Formula & Symmetry & Case & Theory & Remark & Result \\
\hline
PtGe$_2$ & - & thin (010)-oriented layer, ~12 Å thick, outermost Ge replaced by Pb & PBEsol & - & density of states N(E) averaged over approximately E$_F$ ± 0.2 eV 0.501 states/eV per atom \\
monoclinic TaMo$_2$S$_5$Se & Cm & freestanding sheet, number of layers: 1 & optB88-vdW & doubtful & vacuum work function 6.07 eV \\
tetragonal Ga$_4$AlPAs$_4$ & I-4m2 & (100) surface, d$_{slab}$ = 8.0 Å & PBE+D3 & - & electron affinity 3.83 eV \\
In5AsSb4 & R3m & Te substituting for Sb (site 3 of 4), 25% Te & AM05 & - & density of states N(E) averaged over approximately E$_F$ ± 0.4 eV 0.243 states/eV per atom \\
ZrTiO4 & Pmma & Nb substituting for Ti, 25% Nb & r2SCAN & doubtful & total magnetization of the cell 0.250 μ_B; maximum atom-resolved spin moment 0.294 μ_B \\
PtCuSn2 & P-3m1 & (10-10) surface, 3.5 Å film & LDA & - & vacuum work function 4.57 eV \\
trigonal CoTe$_2$ & P-3m1 & freestanding sheet, 3-layer & rev-vdW-DF2 & - & vacuum work function 5.09 eV \\
monoclinic CoPdTe$_4$ & P2/m & neutral interstitial B atom, (001) biaxial strain ε = -1.6% (a {10-10} plane of the underlying hexagonal structure), 24 atoms per cell & r2SCAN & - & density of states N(E) averaged over approximately E$_F$ ± 0.4 eV 0.424 states/eV per atom \\
orthorhombic NbW$_2$MoSe$_8$ & Pmm2 & Sb at the Se position (next to 2 Nb and 1 W), 12.5% Sb doping & PBE & doubtful: the average over energy may be far from the value at the Fermi level itself, and can even change the other way & density of states N(E) averaged over approximately E$_F$ ± 0.4 eV 0.278 states/eV per atom \\
NiSi$_2$ & - & thin (111)-oriented layer, ~9 Å thick, outermost Si replaced by Cu & PBEsol & doubtful & vertical height h between the lowest and highest atoms 7.298 Å \\
orthorhombic MoPt$_2$Si$_3$ & Pmc2$_1$ & Zn at the Pt position (5-fold site), 1 of 8 replaced & PBE & - & substitutional energy 2.09 eV \\
Na3LiF4 & Pm-3m & - & PET-MAD-S 1.6 (machine-learned potential) & doubtful: the cell and its end members may not have kept one structure & LiF–NaF mixing energy (Fm-3m endmembers as reference) 50.82 meV/atom \\